Calculated properties

Formula & Space group & Case & Method & Remark & Result & expt. \\
\hline
CsTiBr3 & P63/mmc & +2% biaxial strain in the (0001) plane & DFT-PBEsol & doubtful: the k-mesh, or the interpolation on it, may be too coarse & magnetic moment per atom 0.28 μ_B/atom & - \\
w-aluminium nitride & - & constrained to the GaN lattice & DFT-PBE & - & static relative permittivity 10.0 & unstrained AlN (wurtzite, P63mc): static permittivity = 9.14 (300 K, reflectivity) \\
monoclinic Ti2Nb3VN6 & Cm & - & DFT-r2SCAN & - & theoretical band-gap energy 0.00 eV & - \\
orthorhombic Ge2CO6 & C222 & under an applied pressure of 7.5 GPa & GW (G₀W₀@PBE) & - & theoretical band-gap energy 6.32 eV & - \\
orthorhombic Mn3FeNi4 & Cmmm & - & DFT-PBE & - & electronic density of states near the Fermi level (within about 0.2 eV) 0.804 states/eV per atom; spin polarization near EF -59.81 %; maximum spin magnetic moment on a single atom 3.490 μ_B & - \\
FeCl2 & R-3m & - & PET-OMat-S (machine-learned potential) & doubtful: it includes the strain energy of another functional's geometry & formation enthalpy -0.88 eV/atom & formation enthalpy = -342.67 kJ/mol (298 K) \\
hexagonal ordered Cd0.5Zn0.5Se & P63mc & -3% (0001) biaxial strain & PET-OMat-S (machine-learned potential) & - & lowest Γ-point phonon frequency excluding acoustic modes (imaginary reported as negative) 29.89 cm⁻¹ & - \\
monoclinic Ti2Nb2MoN5 & Cm & +3.6% (001) biaxial strain & PET-OMAD-S (machine-learned potential) & - & energy relative to the unstrained structure 32.80 meV atom⁻¹; average in-plane normal stress (+ tensile, − compressive) 14.04 GPa & - \\
α-caesium lead iodide & Pm-3m & under an applied pressure of 1 GPa & PET-MAD-S 1.6+D3(BJ) (machine-learned potential) & - & lowest Γ-point phonon frequency excluding acoustic modes (imaginary reported as negative) 12.34 cm⁻¹ & - \\
CuAu-ordered Ga0.5Al0.5As & P-4m2 & - & DFT (LDA) & - & volume per atom 22.2 Å^3/atom & - \\
cubic NaAg3Li4S4 & P-43m & - & DFT-PBE & - & theoretical band-gap energy 1.08 eV & - \\
tetragonal ordered BaZr0.5Ti0.5O3 & P4/mmm & uniaxial [110] strain of +3% & rigid-ion Morse (force field) & - & energy relative to the unstrained structure 7.047 meV atom⁻¹; applied uniaxial stress (σ > 0 for tension) 5.217 GPa & - \\
MgCdZn2O4 & P3m1 & P3m1 order with 30% unlike pairs & DFT-PBEsol & - & formation enthalpy -1.64 eV/atom & - \\
tetragonal ThRu2Ge2 & I4/mmm & uniaxial [110] strain of +0.8% & DFT-PBEsol & - & volume per atom 17.9 Å^3/atom & - \\
tetragonal MoGeSi & I4mm & +1.2% (110) biaxial strain & MACE-MPA-0 (machine-learned potential) & - & volume per atom 14.8 Å^3/atom & - \\
marcasite-type FeSe2 & Pnnm & +2% biaxial strain in the (010) plane, other dimensions held & DFT-PBE & - & lowest Γ-point phonon frequency excluding acoustic modes (imaginary reported as negative) 140.5 cm⁻¹ & - \\
LaNiGa2 & Cmmm & at 9 GPa & rev-vdW-DF2 & - & electronic density of states near the Fermi level (within about 0.2 eV) 0.683 states/eV per atom & - \\
trigonal PbZnNCl & P3m1 & -3% (0001) biaxial strain & HSE06@PBE & - & theoretical minimum vertical band gap 2.709 eV & - \\
Ca2MgZn3O6 & R3 & - & HSE06@PBE & - & theoretical band-gap energy 3.31 eV & - \\
tetragonal Ni2Ag3Al3 & P4mm & - & DFT-PBEsol & - & electronic density of states near the Fermi level (within about 0.2 eV) 0.369 states/eV per atom & - \\
orthorhombic Pb2Hf2N3F3 & Pmmm & under an applied pressure of 4 GPa & PET-OMat-S (machine-learned potential) & - & volume per atom 14.6 Å^3/atom & - \\
hexagonal RbGe2AsBr2 & P-6m2 & - & DFT-PBEsol & - & lowest Γ-point phonon frequency excluding acoustic modes (imaginary reported as negative) 52.05 cm⁻¹ & - \\
orthorhombic ordered Mg0.4Zn0.6O & Imm2 & - & DFT-PBEsol & - & lattice constant a 3.244 angstrom; length of lattice vector b 16.18 angstrom; c-axis lattice parameter 4.516 angstrom; D_calc 4.552 g/cm³; average nearest-neighbor distance 1.970 angstrom & - \\
rhombohedral RuNi & R-3m & - & DFT (LDA) & - & electronic density of states near the Fermi level (within about 0.2 eV) 1.371 states/eV per atom; average band velocity magnitude at EF 3.603 10⁵ m/s & - \\
As2Se3 & - & sheet, +1.6% biaxial strain in its plane & HSE06@PBE & - & theoretical minimum vertical band gap 2.497 eV & - \\
trigonal InBN2 & P3m1 & - & MACE-MPA-0 (machine-learned potential) & doubtful: it includes the strain energy of another functional's geometry & formation enthalpy 0.51 eV/atom & - \\
cubic Ca2TiReO6 & Fm-3m & - & DFT-r2SCAN & - & electronic density of states near the Fermi level (within about 0.2 eV) 0.405 states/eV per atom & - \\
Ba2Ta2O7 & Imma & +1.5% biaxial strain in the (010) plane & PET-MAD-S 1.6 (machine-learned potential) & - & volume per atom 15.1 Å^3/atom & - \\
Pb4Sb2S5Te2 & R-3m & -1.6% uniaxial strain along [1-100] & vdW-DF-cx & doubtful: the gap is so narrow that the bands may be inverted & directionally averaged hole effective mass (harmonic mean) 0.100 m_e & - \\
trigonal ordered W0.5Mo0.5N & P3m1 & +1% (0001) biaxial strain & rSCAN & - & electronic density of states near the Fermi level (within about 0.4 eV) 0.374 states/eV per atom & - \\
orthorhombic ordered Hf0.25Zr0.75Se2 & Cmmm & - & DFT-PBE & doubtful & electronic density of states near the Fermi level (within about 0.4 eV) 0.406 states/eV per atom & - \\
tetragonal MnFe6Co & P4/mmm & - & PET-OMat-S (machine-learned potential) & - & bulk modulus B0 164 GPa & - \\